Task: estimate the HSE06 hybrid DFT result for AsB4PSb2 (Pmm2).
Answer: lattice parameter along the a axis 3.487 Å, cell parameter along the b axis 3.489 Å, unit-cell parameter c 9.921 Å, crystallographic density D_x 5.403 g cm⁻³, mean nearest-neighbour (NN) spacing 2.116 Å and shortest P–X distance (X in the first shell) 2.040 Å

Task: estimate the DFT (PBEsol) result for ordered SrSe0.8Te0.2 (Immm).
Answer: lowest ω_opt(Γ) (< 0 if imaginary) 54.67 1/cm, direction-averaged optical dielectric constant 5.585 and zero-frequency electronic refractive index (directional average) 2.363

Q: What does HSE06 hybrid DFT give for AsCs2F6Rb (Fm-3m)?
A: The computed VBM–CBM gap is 5.8 eV.

Task: estimate the PET-OMat-S (machine-learned potential) result for HfPtCu4 (F-43m).
Answer: G_VRH 63.13 GPa, aggregate Young's modulus Y (VRH) 167.7 GPa, C11 250.2 GPa, C12 118.6 GPa, C44 61.41 GPa and Poisson's ratio (Voigt–Reuss–Hill average) 0.328

Task: estimate the r2SCAN meta-GGA result for Cu2ZnZrS2Te2 (Fmm2) (at 4 GPa) (remark: without LO-TO splitting).
Answer: maximum zone-center phonon frequency (no LO-TO splitting) 417 1/cm

Task: estimate the HISS result for Ca3La2 (R-3m).
Answer: volume 43 A^3/atom

Q: What does DFT (PBEsol) give for chalcopyrite-type LiN2P (remark: doubtful)?
A: The κ_L,c(300 K) is 42.31 W m-1 K-1.

Task: estimate the r2SCAN meta-GGA result for NiPt4 (I4/m).
Answer: volume 15 A^3/atom